First-principles data

Compound & Space group & Method & Fermi-level density of states [per eV per atom] \\
\hline
Ba2SrIn2Bi4 & C2/m, No. 12 & r2SCAN+rVV10 & 0.20 \\
Mn3Ni9Ga4 & P4/mmm & r2SCAN & 0.37 \\
Y2Pd4GeSi3 & P-4m2, No. 115 & r2SCAN & 0.44 \\
Sc2PTe & P6_3/mmc, No. 194 & r2SCAN & 0.50 \\
ZrCrFe & C2/m, No. 12 & r2SCAN & 0.69 \\
SrAu2Zn3 & P6/mmm & r2SCAN & 0.41 \\
Ag5Te6 & C2/m, No. 12 & r2SCAN+rVV10 & 0.56 \\
Ni5Cu7 & C2/m, No. 12 & r2SCAN & 0.70 \\
SrCaIrAl & R3m, No. 160 & r2SCAN+rVV10 & 0.59 \\
VCoRhZn & P4mm, No. 99 & r2SCAN & 0.58 \\
La5PtSb2 & Pbam, No. 55 & r2SCAN+rVV10 & 0.70 \\
Mg4Pd3As & R-3m, No. 166 & r2SCAN & 0.33 \\
tin monosulfide (SnS) & P6_3mc, No. 186 & r2SCAN+rVV10 & 0.024 \\
Ta2NbGa & P4/mmm & r2SCAN & 0.41 \\
NpNi4Hg & F-43m, No. 216 & r2SCAN & 0.46 \\
FePt2Cu & Pmmm, No. 47 & r2SCAN & 0.46 \\